DFT results

At the r²SCAN level, Pt4PrB (space group P6/mmm) (remark: 4f levels left out) shows a computed band gap of 0.00 eV.
According to GGA-PBE, Al8Ni4Sc (space group I4/mmm) has a mass per unit volume of 4.48 g/cm3, an E_compound − E_competing phases of 10 meV atom⁻¹, an E_coh per atom of 4.47 eV atom⁻¹ and an electronic density of states at the Fermi level N(EF) of 0.36 per eV per atom.
According to r²SCAN, Tl3AsO4 (space group P63) has a computed smallest direct gap of 3.08 eV.
At the RPBE adsorption energies and vibrations in a desorption rate by detailed balance level, the Pt/Ir(111) surface (T = 150 °C) shows a temperature for thermal desorption of 276 K.
At the HSE06, with the vacuum from r²SCAN+rVV10 level, the (001) surface of AlCuGeSe4 (space group I-4) (against: TiO2) shows a HSE06 ionization potential of 5.50 eV and an electron affinity χ calculated with HSE06 of 4.06 eV.
According to HSE06+D3, TaZn2N3 (space group Cmc2_1) has a computed smallest direct gap of 3.64 eV, a mass per unit volume of 7.93 g/cm3 and an E_compound − E_competing phases of -53 meV atom⁻¹.
At the VASP (PBEsol with hybrid band edges) level, SnS:Na (N_Na = 10^18.6 cm⁻³, T_growth = 360 °C, anion share = 1) (remark: an upper limit) shows a log₁₀(compensating charge density/cm⁻³) of 12.
According to VASP (PBEsol with hybrid band edges), beryllium-doped GaP containing 25 mol% GaAs, with a dopant concentration of 10^17.25 cm⁻³, after growth in 10^−1 bar of hydrogen at 800 °C and anion share 0.4 followed by annealing at 475 °C has a log₁₀ of the hole density in cm⁻³ of 17.22, a log10 concentration at the solubility limit (at./cm³) of 19.76 and a solute supersaturation Δμ of -0.899 eV.
According to VASP (PBEsol with hybrid band edges), Si:B (N_B = 10^19.4 cm⁻³, T_growth = 1200 °C) has a log₁₀ of the hole density in cm⁻³ of 19.40, a log10 concentration at the solubility limit (at./cm³) of 19.95 and a solute supersaturation Δμ of -0.278 eV.
At the r²SCAN level, rocksalt ZrSe (space group Fm-3m) shows a formation energy from the elements of -1.17 eV atom⁻¹.
At the r²SCAN level, CaMo6S8 (space group R-3) shows a net spin moment of 0.00 μB per atom.
At the r²SCAN level, ZrHoN2 (space group R-3m) shows a mass per unit volume of 9.08 g/cm3, an E_compound − E_competing phases of -9 meV atom⁻¹ and an electronic density of states at the Fermi level N(EF) of 0.23 per eV per atom.
According to our DFT code and PySCF (periodic CASCI), the Cr(III) impurity center in a Cs2NaYF6 host has a ⁴A_2 → ²E transition energy of 1.956 eV, a ⁴T_2 Stokes shift of 0.643 eV and an emission photon energy of 1.253 eV.
According to GGA-PBEsol, HfMg3B4 (space group P-6m2) has a net spin moment of 0.00 μB per atom.
According to r²SCAN+rVV10, the (001) surface of Ru2KAs2 (space group I4/mmm) has a workfunction of 1.63 eV.
At the r²SCAN level, Ni5Pu (space group P6/mmm) shows a net spin moment of 0.49 μB per atom.
At the r²SCAN+rVV10 level, WOSe2 (space group P4/mbm) shows a net spin moment of 0.00 μB per atom.
According to our DFT code (PBEsol), defective InP (Δn_Mg = +1, Δn_P = +1, Δn_Zn = +1, Δn_In = −2, q = −1, config. 70429b) has an E_rel (start = 0) of -1.60 eV.
At the r²SCAN+rVV10 level, Tl3SbO3 (space group P-3m1) shows a formation energy from the elements of -0.94 eV atom⁻¹.
At the r²SCAN level, SiC: 4H-SiC with 2 Al and 3 C added, and 2 Si removed, in charge state −1, structure 5e2050 shows an E_rel (start = 0) of -0.46 eV.
At the r²SCAN level, the (110) surface of RuLaGe3 (space group I4mm) shows a specific surface energy of 1.34 J/m².
At the r²SCAN+rVV10 level, Pt5Pd2Ba13 (space group C2/m) shows a mass per unit volume of 5.73 g/cm3, an E_compound − E_competing phases of 14 meV atom⁻¹, an E_coh per atom of 4.03 eV atom⁻¹ and an electronic density of states at the Fermi level N(EF) of 0.48 per eV per atom.
According to drift-diffusion with HSE06 capture coefficients and radiative matrix elements, and fixed Auger coefficients, a 4 nm film of Ga17In19N36 doped with carbon has an internal quantum efficiency at 1000 A/cm² of 18.6 %.
At the r²SCAN level, Zn5Cu2Pt13 (space group P4/mmm) shows a mass per unit volume of 17.23 g/cm3, an E_compound − E_competing phases of 22 meV atom⁻¹, an E_coh per atom of 4.81 eV atom⁻¹ and an electronic density of states at the Fermi level N(EF) of 0.87 per eV per atom.